Task: estimate the PET-OMat-S (machine-learned potential) result for neutral Hᵢ in ZrOSe (space group P4/nmm, no. 129) (24-atom supercell, elemental reference states).
Answer: defect formation energy 1.92 eV

Task: estimate the optB88-vdW result for neutral Ge_Si (next to 3 Ge and 1 Sn) in SnGeSi (space group P3m1, no. 156) (24-atom supercell, elemental reference states) (remark: doubtful: it includes the strain energy of another functional's geometry).
Answer: defect formation energy -0.22 eV

Q: What does DFT (PBE) give for neutral V_Si in willemite-II silicon nitride (in the nitrogen-rich limit, using a cell of 28 atoms) (remark: doubtful)?
A: The defect formation energy is 7.92 eV.

Q: What does r2SCAN+D3(BJ) give for neutral Ti_Hf in ordered Hf₀.₅Ti₀.₅SeTe (space group P3m1, no. 156) (24-atom supercell, elemental reference states)?
A: The defect formation energy is 0.56 eV.

Task: estimate the DFT (PBE) result for neutral V_As (site 4 of 4) in ordered In₀.₄Ga₀.₆P₀.₂As₀.₈ (space group Cm, no. 8) (30-atom supercell, elemental reference states) (remark: doubtful: it includes the strain energy of another functional's geometry).
Answer: defect formation energy 2.51 eV

Q: What does optB88-vdW give for a neutral Li interstitial in W3MoS8 (space group Pmm2) (24-atom cell, from the pure elements) (remark: doubtful: it includes the strain energy of another functional's geometry)?
A: The defect formation energy is -0.23 eV.

Q: What does PET-OMAD-S (machine-learned potential) give for neutral Hᵢ in FeB-type titanium monosilicide (space group Pnma, no. 62) (in the silicon-rich limit, using a cell of 32 atoms)?
A: The defect formation energy is 0.00 eV.

Task: estimate the r2SCAN meta-GGA result for neutral V_As (site 6 of 6) in ordered Ga₀.₈₇₅Al₀.₁₂₅As (space group Pm, no. 6) (32-atom supercell, elemental reference states).
Answer: defect formation energy 3.79 eV

Task: estimate the r2SCAN meta-GGA result for neutral V_Sn in cadmium metastannate (space group R32, no. 155) (30-atom supercell, elemental reference states).
Answer: defect formation energy 11.12 eV

Task: estimate the PET-OMat-S (machine-learned potential) result for neutral V_Ti (site 3 of 3) in ordered Zr₀.₂₅Ti₀.₇₅Si (space group Pm, no. 6) (32-atom supercell, elemental reference states).
Answer: defect formation energy 3.20 eV

Task: estimate the r2SCAN meta-GGA result for neutral V_Ru (next to 4 Al, 3 Nb and 1 Ti) in TiNbRu₄Al₂ (space group R3̄m, no. 166) (32-atom supercell, elemental reference states) (remark: doubtful: it includes the strain energy of another functional's geometry).
Answer: defect formation energy 2.67 eV

Task: estimate the r2SCAN+rVV10 result for a neutral Pd-on-Ge antisite in PdNiGe (space group P4/nmm) (24-atom cell, from the pure elements).
Answer: defect formation energy 2.34 eV

Task: estimate the DFT-LDA result for a neutral Mo vacancy (site 1 of 2) in MoN (space group P63/mmc) (32-atom cell, Mo-rich).
Answer: defect formation energy 1.72 eV

Q: What does PBE+D3(BJ) give for a neutral C vacancy in Ge2CO2 (space group I-4m2) (25-atom cell, from the pure elements) (remark: doubtful)?
A: The defect formation energy is 0.99 eV.

Task: estimate the DFT (PBEsol) result for neutral V_H (4-fold site) in TiNbH₄ (space group R3̄m, no. 166) (24-atom supercell, elemental reference states).
Answer: defect formation energy 0.73 eV

Q: What does WC give for neutral Hf_Zr in ordered Hf₀.₅Zr₀.₅O₂ (space group P4̄m2, no. 115) (24-atom supercell, elemental reference states) (remark: doubtful: it includes the strain energy of another functional's geometry)?
A: The defect formation energy is 0.03 eV.

Q: What does DFT (PBEsol) give for neutral V_Te (next to 3 Cd and 3 Mg) in ordered Cd₀.₂Mg₀.₈Se₀.₂Te₀.₈ (space group R3̄m, no. 166) (30-atom supercell, elemental reference states)?
A: The defect formation energy is 2.07 eV.

Q: What does optB88-vdW give for neutral V_Ba in Ba₂OS (space group R3̄m, no. 166) (28-atom supercell, elemental reference states) (remark: doubtful: it includes the strain energy of another functional's geometry)?
A: The defect formation energy is 6.78 eV.

Q: What does r2SCAN meta-GGA give for neutral Nb_Mo in NbVMo₂S₈ (space group P6̄m2, no. 187) (36-atom supercell, elemental reference states) (remark: doubtful: it includes the strain energy of another functional's geometry)?
A: The defect formation energy is -0.71 eV.

Task: estimate the DFT-LDA result for a neutral Mg vacancy (site 2 of 2) in Mg4CdZnO6 (space group P2/m) (24-atom cell, from the pure elements) (remark: doubtful: it includes the strain energy of another functional's geometry).
Answer: defect formation energy 7.95 eV

Task: estimate the DFT (PBEsol) result for neutral Ge_Si (site 4 of 6) in Si₂CGe (space group Cm, no. 8) (36-atom supercell, elemental reference states).
Answer: defect formation energy 0.27 eV

Q: What does DFT (PBEsol) give for neutral V_As in lautite (CuAsS) (space group Pnma, no. 62) (24-atom supercell, elemental reference states)?
A: The defect formation energy is 1.43 eV.

Q: What does r2SCAN meta-GGA give for neutral In_Cu in AgCuIn₄ (space group I422, no. 97) (24-atom supercell, elemental reference states)?
A: The defect formation energy is 0.34 eV.

Task: estimate the vdW-DF-C09 result for neutral V_C in LaB₄C₂ (space group Amm2, no. 38) (28-atom supercell, elemental reference states) (remark: doubtful: it includes the strain energy of another functional's geometry).
Answer: defect formation energy -0.06 eV

Task: estimate the DFT (PBEsol) result for neutral Ni_Co in CoNiSi₄ (space group P4/mmm, no. 123) (24-atom supercell, elemental reference states).
Answer: defect formation energy 0.44 eV

Task: estimate the DFT (PBE) result for a neutral Cu interstitial in AgTaS3 (space group Cmcm) (30-atom cell, from the pure elements).
Answer: defect formation energy 0.92 eV

Q: What does PBEsol+D3(BJ) give for neutral V_Al in SrAlGeH (space group P3m1, no. 156) (36-atom supercell, elemental reference states) (remark: doubtful: it includes the strain energy of another functional's geometry)?
A: The defect formation energy is 2.98 eV.

Q: What does DFT (PBE) give for neutral Luᵢ in LuScSi₂O₇ (space group C2, no. 5) (33-atom supercell, elemental reference states) (remark: doubtful: it includes the strain energy of another functional's geometry)?
A: The defect formation energy is 4.02 eV.

Q: What does WC give for neutral V_As in NaCl-type yttrium arsenide (in the yttrium-rich limit, using a cell of 32 atoms) (remark: doubtful: it includes the strain energy of another functional's geometry)?
A: The defect formation energy is 0.20 eV.

Task: estimate the r2SCAN meta-GGA result for neutral V_O in AlInO₃ (space group R3c, no. 161) (40-atom supercell, elemental reference states).
Answer: defect formation energy 5.33 eV

Task: estimate the PET-OMat-S (machine-learned potential) result for neutral Cᵢ in Fe₃CoB₄ (space group Amm2, no. 38) (24-atom supercell, elemental reference states).
Answer: defect formation energy 3.28 eV

Q: What does r2SCAN meta-GGA give for neutral V_Sn in stannic oxide (space group I4̄2d, no. 122) (in the oxygen-rich limit, using a cell of 24 atoms) (remark: doubtful)?
A: The defect formation energy is 6.83 eV.